Rb2NbSeBrCl4 [I4mm] was studied in GGA-PBEsol, where its elastic stiffness constant C33 equals 17.05 GPa, its elastic stiffness constant C44 equals 7.42 GPa, its highest Γ-point phonon frequency of the simulation cell equals 339.3 cm-1, its enthalpy of mixing ΔH_mix from the I4mm end members Rb2NbSeCl5 and Rb2NbSeBr5 equals -3.863 meV per atom, its ν (Hill average) equals 0.283 and its polycrystalline longitudinal sound velocity equals 2.440 km s⁻¹.